{"compound": "clean (001)-oriented monoclinic HfO2 surface", "system": "F atom (bonded to B, and to Hf of the surface; F-B 1.45 Å, F-surface Hf 2.29 Å) of intact adsorbed BF3, at a coverage of 0.95/nm²", "method": "r2SCAN ΔSCF on r2SCAN+rVV10 geometries", "remark": "not checked against measurements; the surface is metastable, as it has a lower form; partly dissociated, with a bond stretched by over 18%; at best metastable, as a reacted form is lower; a bond of the surface opens", "F 1s binding energy shift relative to F bonded to B in gas-phase BF3 [eV]": -2.61, "F 1s binding-energy shift excluding final-state relaxation, relative to F bound to B in gaseous BF3 [eV]": -0.30, "final-state contribution to the F 1s core-level shift relative to F bonded to B in gas-phase BF3 [eV]": -2.31}